Computed values

At the r2SCAN+rVV10 level, trigonal Bi2Br6Cl3Cs3 in P-3m1 shows an occupied Br 4p band centre relative to the VBM of -1.51 eV, a number of 3p electrons per chlorine atom in filled states of 5.6 and an occupied Cl 3p band centre relative to the VBM of -2.22 eV.